crystal & case & functional & remark & result \\
\hline
the gas-phase reaction WO(OtBu)4 → WO(OtBu)3 + OtBu & - & a collision-limit estimate on ωB97M-V//PBE0-D3(BJ) & not checked against measurements & log10 of an upper bound on the high-pressure rate constant in s⁻¹ (200 °C) -15.9; log10 of an upper bound on the high-pressure rate constant in s⁻¹ (300 °C) -9.3; log10 of an upper bound on the high-pressure rate constant in s⁻¹ (400 °C) -4.7 \\
gas-phase reaction Si(NEtMe)(OMe)3 → Si(NEtMe)(OMe)2 + OMe & - & a collision-limit estimate on ωB97M-V//PBE0-D3(BJ) & not checked against measurements & log10 of an upper bound on the high-pressure rate constant in s⁻¹ (200 °C) -37.2; log10 of an upper bound on the high-pressure rate constant in s⁻¹ (300 °C) -27.3; log10 of an upper bound on the high-pressure rate constant in s⁻¹ (400 °C) -20.4 \\
gas-phase reaction PMe2(SiMe3) → PMe2 + SiMe3 & - & a collision-limit estimate on ωB97M(2)//PBE0-D3(BJ) & not checked against measurements & log10 of an upper bound on the high-pressure rate constant in s⁻¹ (200 °C) -14.4; log10 of an upper bound on the high-pressure rate constant in s⁻¹ (300 °C) -8.5; log10 of an upper bound on the high-pressure rate constant in s⁻¹ (400 °C) -4.5 \\
gas-phase reaction BBr3(thf) → BBr3 + THF & thf: tetrahydrofuran & a collision-limit estimate on ωB97M-V//PBE0-D3(BJ) & not checked against measurements & log10 of an upper bound on the high-pressure rate constant in s⁻¹ (200 °C) 9.6; log10 of an upper bound on the high-pressure rate constant in s⁻¹ (300 °C) 11.2; log10 of an upper bound on the high-pressure rate constant in s⁻¹ (400 °C) 12.3 \\
gas-phase reaction GaF3(OMe2) → GaF3 + Me2O & - & a collision-limit estimate on CCSD(T)//PBE0-D3(BJ) & not checked against measurements & log10 of an upper bound on the high-pressure rate constant in s⁻¹ (200 °C) 3.1; log10 of an upper bound on the high-pressure rate constant in s⁻¹ (300 °C) 5.6; log10 of an upper bound on the high-pressure rate constant in s⁻¹ (400 °C) 7.3 \\
gas-phase reaction [SnF2]2 → 2 SnF2 & - & a collision-limit estimate on r2SCAN-D4//PBE0-D3(BJ) & not checked against measurements & log10 of an upper bound on the high-pressure rate constant in s⁻¹ (200 °C) 0.4; log10 of an upper bound on the high-pressure rate constant in s⁻¹ (300 °C) 3.5; log10 of an upper bound on the high-pressure rate constant in s⁻¹ (400 °C) 5.6 \\
gas-phase reaction Hf(NMe2)3(Me-amd) → Hf(NMe2)3 + Me-amd & Me-amd: N,N'-dimethylacetamidinato & a collision-limit estimate on CCSD(T)//PBE0-D3(BJ) & not checked against measurements; the program warned about an electronic state & log10 of an upper bound on the high-pressure rate constant in s⁻¹ (200 °C) -34.8; log10 of an upper bound on the high-pressure rate constant in s⁻¹ (300 °C) -25.2; log10 of an upper bound on the high-pressure rate constant in s⁻¹ (400 °C) -18.5 \\
gas-phase reaction WF5Cl → WF4Cl + F & - & a collision-limit estimate on PBE0-D3(BJ) & not checked against measurements & log10 of an upper bound on the high-pressure rate constant in s⁻¹ (200 °C) -30.8; log10 of an upper bound on the high-pressure rate constant in s⁻¹ (300 °C) -22.3; log10 of an upper bound on the high-pressure rate constant in s⁻¹ (400 °C) -16.3 \\
gas-phase reaction NCl → N + Cl & - & a collision-limit estimate on ωB97M-V//PBE0-D3(BJ) & not checked against measurements; unsure, as CCSD(T) disagrees & log10 of an upper bound on the high-pressure rate constant in s⁻¹ (200 °C) -15.6; log10 of an upper bound on the high-pressure rate constant in s⁻¹ (300 °C) -10.2; log10 of an upper bound on the high-pressure rate constant in s⁻¹ (400 °C) -6.4 \\
gas-phase reaction La(NMe2)3 → La(NMe2)2 + NMe2 & - & a collision-limit estimate on PBE0-D3(BJ) & not checked against measurements & log10 of an upper bound on the high-pressure rate constant in s⁻¹ (200 °C) -15.6; log10 of an upper bound on the high-pressure rate constant in s⁻¹ (300 °C) -9.4; log10 of an upper bound on the high-pressure rate constant in s⁻¹ (400 °C) -5.1 \\
the gas-phase reaction [Ca(OMe)2]2 → 2 Ca(OMe)2 & - & a collision-limit estimate on ωB97M-V//PBE0-D3(BJ) & not checked against measurements & log10 of an upper bound on the high-pressure rate constant in s⁻¹ (200 °C) -8.4; log10 of an upper bound on the high-pressure rate constant in s⁻¹ (300 °C) -3.8; log10 of an upper bound on the high-pressure rate constant in s⁻¹ (400 °C) -0.6 \\
the gas-phase reaction ZrF(OH)3 → Zr(OH)3 + F & - & a collision-limit estimate on CCSD(T)//PBE0-D3(BJ) & not checked against measurements & log10 of an upper bound on the high-pressure rate constant in s⁻¹ (200 °C) -54.2; log10 of an upper bound on the high-pressure rate constant in s⁻¹ (300 °C) -41.9; log10 of an upper bound on the high-pressure rate constant in s⁻¹ (400 °C) -33.3 \\
gas-phase reaction Ta(NEt)(OEt)3 → Ta(NEt)(OEt)2 + OEt & - & a collision-limit estimate on CCSD(T)//PBE0-D3(BJ) & not checked against measurements & log10 of an upper bound on the high-pressure rate constant in s⁻¹ (200 °C) -32.2; log10 of an upper bound on the high-pressure rate constant in s⁻¹ (300 °C) -22.9; log10 of an upper bound on the high-pressure rate constant in s⁻¹ (400 °C) -16.4 \\
the gas-phase reaction PH2(NEt2) → PH2 + NEt2 & - & a collision-limit estimate on r2SCAN-D4//PBE0-D3(BJ) & not checked against measurements & log10 of an upper bound on the high-pressure rate constant in s⁻¹ (200 °C) -7.5; log10 of an upper bound on the high-pressure rate constant in s⁻¹ (300 °C) -2.9; log10 of an upper bound on the high-pressure rate constant in s⁻¹ (400 °C) 0.3 \\
the gas-phase reaction In(allyl) → In + allyl & - & a collision-limit estimate on ωB97M-V//PBE0-D3(BJ) & not checked against measurements; spin-orbit coupling is treated only roughly & log10 of an upper bound on the high-pressure rate constant in s⁻¹ (200 °C) -4.1; log10 of an upper bound on the high-pressure rate constant in s⁻¹ (300 °C) -0.6; log10 of an upper bound on the high-pressure rate constant in s⁻¹ (400 °C) 1.8 \\
gas-phase reaction [NbBr5]2 → 2 NbBr5 & - & a collision-limit estimate on PBE0-D3(BJ) & not checked against measurements; at the collision or kT/h limit & log10 of an upper bound on the high-pressure rate constant in s⁻¹ (200 °C) 13.0 \\
gas-phase reaction YCp3(NMe3) → YCp3 + NMe3 & - & a collision-limit estimate on ωB97M-V//PBE0-D3(BJ) & not checked against measurements & log10 of an upper bound on the high-pressure rate constant in s⁻¹ (200 °C) 11.7; log10 of an upper bound on the high-pressure rate constant in s⁻¹ (300 °C) 12.9 \\
gas-phase reaction Ti(C5Me5)(NEt2)3 → Ti(C5Me5)(NEt2)2 + NEt2 & - & a collision-limit estimate on r2SCAN-D4//PBE0-D3(BJ) & not checked against measurements & log10 of an upper bound on the high-pressure rate constant in s⁻¹ (200 °C) -3.8; log10 of an upper bound on the high-pressure rate constant in s⁻¹ (300 °C) 0.7; log10 of an upper bound on the high-pressure rate constant in s⁻¹ (400 °C) 3.8 \\
the gas-phase reaction CoCl2(PMe3) → CoCl2 + PMe3 & - & a collision-limit estimate on PBE0-D3(BJ) & not checked against measurements; a ground state's spin is unsure & log10 of an upper bound on the high-pressure rate constant in s⁻¹ (200 °C) 2.1; log10 of an upper bound on the high-pressure rate constant in s⁻¹ (300 °C) 4.6; log10 of an upper bound on the high-pressure rate constant in s⁻¹ (400 °C) 6.5 \\
the gas-phase reaction SnCl3(NCO) → SnCl3 + NCO & - & a collision-limit estimate on ωB97M-V//PBE0-D3(BJ) & not checked against measurements & log10 of an upper bound on the high-pressure rate constant in s⁻¹ (200 °C) -19.3; log10 of an upper bound on the high-pressure rate constant in s⁻¹ (300 °C) -12.8; log10 of an upper bound on the high-pressure rate constant in s⁻¹ (400 °C) -8.2 \\
gas-phase reaction In(NMe2)(OH)2 → In(OH)2 + NMe2 & - & a collision-limit estimate on ωB97M-V//PBE0-D3(BJ) & not checked against measurements & log10 of an upper bound on the high-pressure rate constant in s⁻¹ (200 °C) -5.6; log10 of an upper bound on the high-pressure rate constant in s⁻¹ (300 °C) -1.3; log10 of an upper bound on the high-pressure rate constant in s⁻¹ (400 °C) 1.8 \\
gas-phase reaction Cu(acac)(PF3) → Cu(acac) + PF3 & acac: acetylacetonato & a collision-limit estimate on CCSD(T)//PBE0-D3(BJ) & not checked against measurements & log10 of an upper bound on the high-pressure rate constant in s⁻¹ (200 °C) 2.5; log10 of an upper bound on the high-pressure rate constant in s⁻¹ (300 °C) 5.1; log10 of an upper bound on the high-pressure rate constant in s⁻¹ (400 °C) 7.0 \\
gas-phase reaction SiCl3(OtBu) → SiCl3 + OtBu & - & a collision-limit estimate on r2SCAN-D4//PBE0-D3(BJ) & not checked against measurements & log10 of an upper bound on the high-pressure rate constant in s⁻¹ (200 °C) -31.0; log10 of an upper bound on the high-pressure rate constant in s⁻¹ (300 °C) -22.1; log10 of an upper bound on the high-pressure rate constant in s⁻¹ (400 °C) -15.9 \\
the gas-phase reaction Ir(allyl)(CO)3 → Ir(CO)3 + allyl & - & a collision-limit estimate on ωB97M-V//PBE0-D3(BJ) & not checked against measurements & log10 of an upper bound on the high-pressure rate constant in s⁻¹ (200 °C) -10.1; log10 of an upper bound on the high-pressure rate constant in s⁻¹ (300 °C) -4.8; log10 of an upper bound on the high-pressure rate constant in s⁻¹ (400 °C) -1.1 \\